DFT results

compound  space group  theory  remark  ΔHf [eV per atom]
Rb2CuSbCl6  P-3m1  GGA-PBE  doubtful: it includes the strain energy of another functional's geometry  -1.2